Simulation summary

* silicon telluride (Si2Te3) [P-31m], at 600 K: r2SCAN+rVV10 cutoff frequency for 50% of the phonon heat transport 36 cm-1, cutoff frequency for 90% of the phonon heat transport 65 cm-1
* alpha-Hg3S2Cl2 [I2_13], at 300 K: r2SCAN+rVV10 cutoff frequency for 50% of the phonon heat transport 14 cm-1, cutoff frequency for 90% of the phonon heat transport 44 cm-1
* GaPdZnO4 [C2/m], at 300 K: DFT (r2SCAN) cutoff frequency for 50% of the phonon heat transport 71 cm-1, cutoff frequency for 90% of the phonon heat transport 176 cm-1
* MnMgBaS3 [Cmcm], at 300 K: DFT (r2SCAN) cutoff frequency for 50% of the phonon heat transport 53 cm-1, cutoff frequency for 90% of the phonon heat transport 175 cm-1
* Sr4SeS3 [C2/m], at 300 K: r2SCAN+rVV10 cutoff frequency for 50% of the phonon heat transport 60 cm-1, cutoff frequency for 90% of the phonon heat transport 124 cm-1
* perovskite TiYO3, at 600 K: r2SCAN+U cutoff frequency for 50% of the phonon heat transport 77 cm-1, cutoff frequency for 90% of the phonon heat transport 330 cm-1
* InCdSbSe [R3m], at 300 K: r2SCAN+rVV10 cutoff frequency for 50% of the phonon heat transport 28 cm-1, cutoff frequency for 90% of the phonon heat transport 59 cm-1
* PaLa2Cs2Se6 [C2/m], at 300 K: r2SCAN+rVV10 cutoff frequency for 50% of the phonon heat transport 33 cm-1, cutoff frequency for 90% of the phonon heat transport 91 cm-1
* InMnCuSe3 [Cm], at 300 K: r2SCAN+rVV10 cutoff frequency for 50% of the phonon heat transport 28 cm-1, cutoff frequency for 90% of the phonon heat transport 64 cm-1
* MnMg2SbO6 [P1], at 600 K: r2SCAN+U cutoff frequency for 50% of the phonon heat transport 85 cm-1, cutoff frequency for 90% of the phonon heat transport 238 cm-1
* Sr2Ti4O9F2 [C2/m], at 300 K: DFT (r2SCAN) cutoff frequency for 50% of the phonon heat transport 75 cm-1, cutoff frequency for 90% of the phonon heat transport 390 cm-1
* Ba3Al10TiO20 [C2/m], at 600 K: DFT (r2SCAN) cutoff frequency for 50% of the phonon heat transport 54 cm-1, cutoff frequency for 90% of the phonon heat transport 395 cm-1
* PtCuO2 [Pmna], at 300 K: DFT (r2SCAN) cutoff frequency for 50% of the phonon heat transport 62 cm-1, cutoff frequency for 90% of the phonon heat transport 145 cm-1
* AuCuNa4As2 [C2/m], at 300 K: DFT (r2SCAN) cutoff frequency for 50% of the phonon heat transport 35 cm-1, cutoff frequency for 90% of the phonon heat transport 125 cm-1
* BeP2O6 [P21/c], at 600 K: DFT (r2SCAN) cutoff frequency for 50% of the phonon heat transport 126 cm-1, cutoff frequency for 90% of the phonon heat transport 669 cm-1
* Hf2Ba3O7 [I4/mmm], at 600 K: DFT (r2SCAN) cutoff frequency for 50% of the phonon heat transport 60 cm-1, cutoff frequency for 90% of the phonon heat transport 313 cm-1
* ZnIn2Se2S2 [P1], at 300 K: r2SCAN+rVV10 cutoff frequency for 50% of the phonon heat transport 35 cm-1, cutoff frequency for 90% of the phonon heat transport 63 cm-1
* wurtz-stannite FeCu2SiS4, at 300 K: DFT (r2SCAN) cutoff frequency for 50% of the phonon heat transport 42 cm-1, cutoff frequency for 90% of the phonon heat transport 67 cm-1
* Zn5Al2S8 [I-4m2], at 300 K: DFT (r2SCAN) cutoff frequency for 50% of the phonon heat transport 45 cm-1, cutoff frequency for 90% of the phonon heat transport 87 cm-1
* IrInBiO6 [P-31c], at 300 K: DFT (r2SCAN) cutoff frequency for 50% of the phonon heat transport 49 cm-1, cutoff frequency for 90% of the phonon heat transport 286 cm-1
* yttrium disulfide (YS2) [P2_1/c], at 600 K: DFT (r2SCAN) cutoff frequency for 50% of the phonon heat transport 67 cm-1, cutoff frequency for 90% of the phonon heat transport 168 cm-1
* fcc aluminum, at 300 K: DFT (r2SCAN) cutoff frequency for 50% of the phonon heat transport 198 cm-1, cutoff frequency for 90% of the phonon heat transport 267 cm-1
* SnAgLa3Se7 [P6_3], at 600 K: r2SCAN+rVV10 cutoff frequency for 50% of the phonon heat transport 30 cm-1, cutoff frequency for 90% of the phonon heat transport 75 cm-1
* Th2FeSe5 [C2/c], at 600 K: DFT (r2SCAN) cutoff frequency for 50% of the phonon heat transport 34 cm-1, cutoff frequency for 90% of the phonon heat transport 88 cm-1